formula	symmetry	theory	inverse screening length μ [Å⁻¹]
Ca$_4$CdO$_5$	I4/m	a fit to the RPA's screening (on r2SCAN's bands)	1.44